Simulation summary

Task: estimate the r²SCAN result for CaIrO6Sr3 (space group R-3c, #167).
Answer: magnetisation 0.074 T

Q: What does r²SCAN give for AgCu8 (space group Immm, #71)?
A: The resistivity times mean free path along worst axis is 8.20 ×10⁻¹⁶ Ω m².

Task: estimate the r²SCAN result for AgGdInY (space group F-43m, #216).
Answer: electrons per atom (filled shells, Gd 5d) 2.2, band centre from the Fermi level (filled shells, Gd 5d) -1.81 eV, electrons per atom (filled shells, Gd 4f) 7.0, band centre from the Fermi level (filled shells, Gd 4f) -5.71 eV, electrons per atom (filled shells, Y 4d) 2.0 and band centre from the Fermi level (filled shells, Y 4d) -1.79 eV

Task: estimate the r2SCAN+rVV10 result for NiPtSe4 (space group P2/m, #10) (remark: metallic, and in good metals electrons carry most of the heat).
Answer: bulk over shear modulus 1.88, longitudinal sound speed 3.45 km/s, transverse sound speed 1.92 km/s, mean sound speed 2.14 km/s, Debye temperature 237 K and minimum lattice thermal conductivity 0.56 W/(m K)